Computed values

C on Si's site near the interface of SiO2 on 4H-SiC(1-100) (5.8 Å into the amorphous SiO2 from interface 1, at a site bonded to 4 O) was studied in r2SCAN (remark: one site in one model; one charge is only metastable; includes a wider rearrangement of the stack; not converged with the cell's size; its depth differs with its charge; the same calculation in HSE06 missed its lab check), where its +1/0 trap level above the valence band edge of 4H-SiC equals -0.42 eV and its 0/-1 trap level above the valence band edge of 4H-SiC equals 3.60 eV.